polar orthorhombic (Pca2_1) Hf0.5Zr0.5O2, W on 12.5% of cation sites, compensating cation vacancies on 6.25% of cation sites, zero pressure, single Zr14Hf12W4O64 SQS realization, uniform (no nucleation or domain walls) switching through the tetragonal phase by GGA-PBEsol (remark: the same calculation in r2SCAN+rVV10 missed its lab check; the polar phase is strongly distorted; the tetragonal structure is distorted; real films switch at far lower fields) → intrinsic coercive field from the path's steepest slope (forward) 28.4 MV/cm, intrinsic coercive field from the path's steepest slope (backward) 26.8 MV/cm
amorphous In-Ga-O (In:Ga = 1:5) containing one interstitial O2 molecule, void-adjacent site where it sits as triplet O2 in charge state 0, neither O bonded to a metal, EF at the CBM, relative to O2 gas by DD-PBE0 (remark: a learned potential made the glass; not checked against measurements, and a related check on crystals missed; without dispersion; one site in one model; includes a lasting rearrangement of the glass) → formation energy (charge -1) -0.24 eV, formation energy (charge -2) -1.28 eV
SiHMe3 adsorbed on Ir(111), with a quarter layer of O in fcc hollows (2×2), coverage 0.98 per nm², intact by vdW-DF2 (remark: at best metastable, as a reacted form is lower in r2SCAN+rVV10) → shortest bond from adsorbate H to surface Ir 1.79 Å
orthorhombic titanium disilicide in Fddd, unsupported (001) film with a thickness of 0.43 nm, made, cell axes a, b, c in order of increasing length, number of atomic layers: 2 by r²SCAN → relaxed interlayer spacing (layers 1 and 2 from the top) 2.065 Å
an extra F atom in amorphous Ti35Al15N50, mean over cells, most stable site half filled in equilibrium with ideal F2 gas by RPBE on rescaled r2SCAN geometries (remark: not checked against measurements; a most stable site has a host atom moved to another place, and a lower one may have been missed; a learned potential made the glass) → log10 of the gas pressure in bar (25 °C) -135.5, log10 of the gas pressure in bar (100 °C) -106.5, log10 of the gas pressure in bar (400 °C) -55.2
bulk ZrF4 in C2/c, etch reaction ZrF4(s) + CH4(g) → ZrF3(CH3)(g) + HF(g) by rev-vdW-DF2//r2SCAN+rVV10 (remark: only r2SCAN+rVV10 has a lab check's verdict) → overall reaction energy per atom removed 4.22 eV
gas-phase ion-pair formation e⁻ + Al(OMe) → Al⁺ + OCH3⁻ + e⁻ by ωB97M-V//ωB97X-D3(BJ) (remark: not checked against measurements) → thermochemical threshold energy at 0 K 9.27 eV
surface reaction SiH2Cl* → SiHCl* + H* on the Si-terminated IrSi(011) surface (axes b < a < c) by harmonic transition-state theory on rev-vdW-DF2 (remark: this method missed its lab check on barriers) → log10 of the forward rate constant in s⁻¹ (200 °C) 10.9, log10 of the forward rate constant in s⁻¹ (300 °C) 11.4, log10 of the forward rate constant in s⁻¹ (400 °C) 11.7, log10 of the backward rate constant in s⁻¹ (300 °C, per site at unit coverages) 8.9
a shorted capacitor of polar (Pca21) HfO2 (001) between Si-ended WSi2(001) electrodes, 8 cation planes thick, tetragonal WSi2 strained to fit the film, abrupt single-domain model, polarization counted from cubic fluorite by LDA on r2SCAN+rVV10 geometries (remark: the same calculation in r2SCAN+rVV10 missed its lab check; includes any change in the interface's bonding) → change in the electron barrier on polarization switching (pointing away from the electrode minus toward it) -0.60 eV
C2H6 adsorbed on the hydroxylated bixbyite Y2O3 (111) surface (3.1 bridging OH nm⁻²), associative (non-dissociative) adsorption at 0.52 nm⁻² by HSE06-D3//r2SCAN+rVV10 (remark: not checked against measurements) → adsorption energy (negative if bound) -0.47 eV
an extra Cu atom in amorphous GeO2, charge -1, Fermi level at mid-gap, mean over cells' lowest sites by HSE06 on r2SCAN geometries (remark: not checked against measurements; a learned potential made the glass) → solution energy (against a free Cu atom) -0.07 eV
amorphous gallium-zinc oxide (1:5 Ga:Zn), Zn atom (bonded to 4 O at 1.93 to 2.14 Å), quenched sample no. 2, free of defects by LAK on r2SCAN geometries (remark: such values missed their lab check; a learned potential made the glass) → quadrupole coupling C_Q of ⁶⁷Zn -21.1 MHz
AlCl3 adsorbate on monoclinic HfO2(001) bearing 7.6 bridging F per nm² from fluorination, associative (non-dissociative) adsorption at 0.95 nm⁻² by rev-vdW-DF2//r2SCAN+rVV10 (remark: not checked against measurements; one of several forms of this termination; the surface is metastable, as it has a lower form) → adsorption energy (against half a free Al2Cl6 molecule) -1.39 eV
orthorhombic tungsten osmium boride (W2OsB2) in Pnnm, structure optimized with r2SCAN, axes chosen so that b > a > c by r2SCAN + SOC → ballistic conductance per area (across the (001) plane) 0.582 ×10¹⁵ S/m², ballistic conductance per area (across the (100) plane) 0.338 ×10¹⁵ S/m², ballistic conductance per area (across the (010) plane) 0.404 ×10¹⁵ S/m², ballistic conductance per area (across the (110) plane) 0.375 ×10¹⁵ S/m², ballistic conductance per area (across the (101) plane) 0.548 ×10¹⁵ S/m², ballistic conductance per area (across the (011) plane) 0.566 ×10¹⁵ S/m²
gadolinium-doped Ga0.75Sc0.25N, hexagonal BN-like polymorph with planarity enforced, 2.08% cation-site doping, fully relaxed, single Ga35Sc12GdN48 SQS by GGA-PBEsol (remark: not checked against measurements) → lattice constant a 3.434 Å, lattice constant c 4.575 Å
the aqueous cleavage of the Ge-Ge bond of GeH(GeH3)(OH)-GeH3 (a cluster model of germanium) by OH⁻, 3 further explicit waters, etchant at 1 mol/L, associative path by ωB97M-V/SMD//B3LYP-D4 (remark: this method missed its lab check) → Gibbs energy of the reactant complex relative to the separated reactants (25 °C) 16.5 kJ/mol, Gibbs energy of the first transition state relative to the separated reactants (Ge-O forms and H transfer, 25 °C) 39.7 kJ/mol, Gibbs energy of the first intermediate relative to the separated reactants (adduct, 25 °C) 33.1 kJ/mol, Gibbs energy of the second transition state relative to the separated reactants (Ge-Ge breaks, 25 °C) 68.6 kJ/mol, Gibbs energy of the second intermediate relative to the separated reactants (with the bond broken and a new group on the center, 25 °C) 53.4 kJ/mol, Gibbs energy of the third transition state relative to the separated reactants (H transfer, 25 °C) 78.8 kJ/mol